DFT results

According to DFT-PBEsol, a (11-20) slab of AlGaInN3 (P3m1) (6.5 Å thin film) has an ionization potential (IP) of 5.49 eV.
According to PBE+D3(BJ), a (10-10) slab of B4 MgSe (7.3 Å thin film) has an ionization potential (IP) of 6.29 eV.
At the rev-vdW-DF2 level, a two-dimensional crystal of GeSb2SeTe3 (R3m) (thickness 1 layer) (remark: doubtful) shows an ionization potential (IP) of 4.86 eV.
According to DFT-HSE06, a (11-20) thin film of FNSr2 (≈8-Å-thick layer, film plane {110} in the underlying cubic frame, outermost F exchanged for Br) has an ionization potential (IP) of 3.23 eV.